Simulation summary

Compound, Functional, Computed lowest direct bandgap [eV], measured
zinc-blende AlSb, B3LYP, 2.743, "smallest direct gap = 2.22 eV (single crystal, 300 K, p-type, electroreflectance)"